formula	symmetry	theory	result
LaPdBN	P4/nmm	r²SCAN	permittivity at 633 nm (ε1) -0.99; permittivity at 633 nm (ε2) 4.9
Fr2SiTe4	C2/m	r2SCAN+rVV10	volume 44.4 Å³ per atom
BaY₂Se₃	P-3m1	r2SCAN+rVV10	colour CIELAB (L*) 49; colour CIELAB (a*) 42; colour CIELAB (b*) 30; colour CIELAB (C*) 52
YMoSi	Pnma	r²SCAN	nearest neighbours (Mo–Si) 2.58 Å; nearest neighbours (Y–Si) 2.88 Å